{"formula": "Cs₂FI₃V", "sg": "Immm, no. 71", "case": "uniaxial [010] strain of +2%", "xc": "PET-OMat-S (machine-learned potential)", "frequency of the lowest Γ-point optical mode (negative values denote imaginary frequencies) [cm^-1]": 23.19}
{"formula": "Y6PO12", "sg": "R-3", "xc": "DFT-r2SCAN", "formation energy per atom [eV/atom]": -3.41}
{"formula": "Ni₂YZr₂", "sg": "I4/mmm, no. 139", "xc": "r2SCAN+rVV10", "electronic density of states near the Fermi level (within about 0.2 eV) [states/eV per atom]": 0.741}
{"formula": "BeGeN₂", "sg": "I4̄2d, no. 122", "xc": "DFT-PBEsol", "frequency of the lowest Γ-point optical mode (negative values denote imaginary frequencies) [cm^-1]": 256.0, "mean high-frequency relative permittivity": 5.319, "mean long-wavelength refractive index": 2.306, "refractive index difference ne − no": 0.018}
{"formula": "Pt₄RuTa", "sg": "F4̄3m, no. 216", "case": "cell parameters taken from TaRuNi₄", "xc": "AM05", "electronic density of states near the Fermi level (within about 0.2 eV) [states/eV per atom]": 0.766}
{"formula": "AgMo₃", "sg": "P2/m, no. 10", "xc": "AM05", "remark": "doubtful: it includes the strain energy of another functional's geometry", "formation energy per atom [eV/atom]": 0.38}
{"formula": "C₂CdPTi₄", "sg": "P6̄m2, no. 187", "xc": "HISS", "computed VBM–CBM gap [eV]": 0.00}
{"formula": "MgSe", "sg": "P42/mnm", "xc": "DFT (LDA)", "formation energy per atom [eV/atom]": -1.13, "lab value": "MgSe (NaCl type (B1), Fm-3m): formation enthalpy -272 kJ/mol (298 K)"}
{"formula": "MgO₅TiZr", "sg": "Cmc2₁, no. 36", "case": "P = 8 GPa", "xc": "DFT-HSE06", "computed min. direct gap [eV]": 5.209}
{"formula": "BaAg2TiF8", "sg": "P2/m", "case": "at 4 GPa", "xc": "SevenNet-l3i5 (machine-learned potential)", "atomic volume [A^3/atom]": 15.2}
{"formula": "LaAu2Zn2", "sg": "I4/mmm", "xc": "MACE-MPA-0 (machine-learned potential)", "remark": "without LO-TO splitting", "maximum zone-center phonon frequency (no LO-TO splitting) [cm^-1]": 142}
{"formula": "Si₂TiW", "sg": "P2₁/m, no. 11", "xc": "PBEsol+DMFT", "largest screened d-shell local moment in the paramagnetic phase [Bohr magnetons]": 0.097, "largest instantaneous d-shell magnetic moment [Bohr magnetons]": 1.630, "QP mass enhancement": 1.073}
{"formula": "Au₂Cu", "sg": "I4/mmm, no. 139", "xc": "PET-OMAD-S (machine-learned potential)", "atomic volume [A^3/atom]": 15.1}
{"formula": "Cd₂K₂S₄Sr", "sg": "C2/m, no. 12", "xc": "DFT-PBEsol", "CBM effective mass [m_0]": 0.27}
{"formula": "TiSi4TaC6", "sg": "P3m1", "case": "+2.4% biaxial strain in the (10-10) plane, other dimensions held", "xc": "DFT-r2SCAN", "computed VBM–CBM gap [eV]": 0.00}
{"formula": "BaBe₂Ca₃N₄", "sg": "Amm2, no. 38", "xc": "DFT-r2SCAN", "directional harmonic mean hole mass ⟨1/mh*⟩⁻¹ [m_0]": 0.672, "maximum zone-centre phonon frequency ω_max of the modelled cell [cm^-1]": 1252, "ΔE_mix vs. I4/mmm Ba₂BeN₂ and I4/mmm Ca₂BeN₂ [meV per atom]": 99.56}
{"formula": "CdGa₄P₄Se", "sg": "R3m, no. 160", "case": "under uniaxial strain of +1% in the [0001] direction, other dimensions fixed", "xc": "SCAN+rVV10", "computed VBM–CBM gap [eV]": 1.44}
{"formula": "MgS₃Se₃Zn₅", "sg": "P3m1, no. 156", "case": "+2.4% equibiaxial strain in (0001)", "xc": "OFR2", "atomic volume [A^3/atom]": 22.0}
{"formula": "mercuric selenide (HgSe)", "sg": "Cmc2₁, no. 36", "xc": "DFT-PBEsol", "maximum zone-centre phonon frequency ω_max of the modelled cell [cm^-1]": 175.3}
{"formula": "GeNi₂Y", "sg": "R3̄m, no. 166", "xc": "DFT-r2SCAN", "formation energy per atom [eV/atom]": -0.58}
{"formula": "IrPt₁₀Rh", "sg": "I4/mmm, no. 139", "case": "+3% equibiaxial strain in (001)", "xc": "PET-OMAD-S (machine-learned potential)", "frequency of the lowest Γ-point optical mode (negative values denote imaginary frequencies) [cm^-1]": 60.81}
{"formula": "tantala (Ta₂O₅)", "sg": "Cmmm, no. 65", "case": "+1.5% shear, axes [001] and [100]", "xc": "r2SCAN+D3(BJ)", "remark": "without LO-TO splitting", "maximum zone-center phonon frequency (no LO-TO splitting) [cm^-1]": 867}
{"formula": "LiY2Ag", "sg": "P4/mmm", "xc": "DFT-PBEsol", "B0 [GPa]": 47}
{"formula": "ordered Sc₀.₅Al₀.₅N", "sg": "Pmmn, no. 59", "case": "under uniaxial strain of +3% in the [100] direction, other dimensions fixed", "xc": "DFT-r2SCAN", "ΔE vs. the undeformed cell [meV per atom]": 13.63, "uniaxial stress (tension positive) [GPa]": 14.61}